Calculated properties

Formula; System; Theory; Remark; Fraction of the band's vibrational character from the assigned motion [%]
α-cristobalite SiO2(101) with 4.9 single silanols per nm²; "band of the umbrella of CH3 bonded to N (mixed with the antisymmetric deformation of CH3 bonded to Si; 2 modes per cell) at the reacting site after the step O-H* + SiMe2(NMe2)2 → O-SiMe2(NMe2)* + HNMe2, 1.6 nm² cell"; r2SCAN+rVV10; the product may have lower forms; 79
Si(110) surface with all other sites capped by H; "band of the torsion of SiH bonded to Ge (mixed with the bend of H bonded to two Si; one mode per cell) at the reacting site after the step SiH3* → SiH* + H2(g) (at two bonded surface atoms (Ge-SiH3 and Ge-H)), 1.3 nm² supercell"; r2SCAN+rVV10; the product may have lower forms; 49
(0001) surface of β-Si3N4 bearing 6.0 NH2 and 6.0 NH per square nanometer; "band of the bend of CH bonded to two C and Hf (the 4th highest in wavenumber of 5 such; 5 modes per cell) at the reacting site after the step N-H* + Hf(MeCp)2Me(OMe) → N-Hf(MeCp)2(OMe)* + CH4, 1.5 nm² supercell"; r2SCAN+rVV10; the product may have lower forms; 69
hydroxylated m-HfO2(-111) surface (OH coverage: 2.3 nm⁻² terminal, 2.3 nm⁻² bridging); "band of the torsion of OH bonded to Hf (mixed with the bend of OH bonded to Hf; the higher in wavenumber of 2 such; one mode per cell) at the reacting site after the step O-H* + HfI4 → O-HfI3* + HI, 1.3 nm² supercell"; r2SCAN+rVV10; the product may have lower forms; 63